Simulation summary

formula, symmetry, system, theory, remark, result
monoclinic HfO2, P21/c, "Er on Hf's site, charge -1, no free-carrier scattering, 1e20 defects/cm³, averaged over directions", PBEsol (partly with r²SCAN force constants) + T-matrix and Boltzmann transport, the same calculation in r2SCAN missed its lab check on dopants that give free carriers; the defect's scattering is probably a little low; the host's anharmonic force constants fit less well than usual, lattice thermal conductivity κL at 300 K for a boundary mean free path of 20 nm 5.22 W m-1 K-1; lattice thermal conductivity κL at 300 K for a boundary mean free path of 100 nm 8.21 W m-1 K-1; lattice thermal conductivity κL at 300 K for a boundary mean free path of 1000 nm 11.4 W m-1 K-1
zincite (ZnO), -, "substitutional Co on the Zn site, neutral, 3 unpaired electrons, 1e20 defects/cm³, averaged over directions", PBEsol (partly with r²SCAN force constants) + T-matrix and Boltzmann transport, the same calculation in r2SCAN missed its lab check; leaves out scattering by the defect's spin or reorientation; the change in the bonds probably reaches beyond the atoms calculated; sensitive to a small gap between the defect's levels, lattice thermal conductivity κL at 300 K in the mass-only approximation for defect scattering 46.2 W m-1 K-1; lattice thermal conductivity at 300 K with defect scattering from force-constant changes only 45.0 W m-1 K-1
wurtzite InN, P63mc, "Si on In's site, charge +1, no free-carrier scattering, 1e20 defects/cm³", r²SCAN + T-matrix and Boltzmann transport, this method missed its lab check on dopants that give free carriers; the defect's scattering is probably a little low, phonon thermal conductivity normal to the c-axis at 300 K 58.5 W m-1 K-1; lattice thermal conductivity along the c axis at 300 K 63.0 W m-1 K-1
ZnInGaO4, R3m, "As on O's site, ordered model, (1 Ga + 3 Zn)-coordinated O site, charge -1, no free-carrier scattering, 1e20 defects/cm³", HSE06 (partly with r²SCAN force constants) + T-matrix and Boltzmann transport, "the same calculation in r2SCAN missed its lab check on dopants that give free carriers; the defect's scattering is probably a little low; the change in the bonds probably reaches beyond the atoms calculated; the real, disordered material conducts heat much less well", phonon thermal conductivity normal to the c-axis at 300 K 18.9 W m-1 K-1; lattice thermal conductivity along the c axis at 300 K 14.0 W m-1 K-1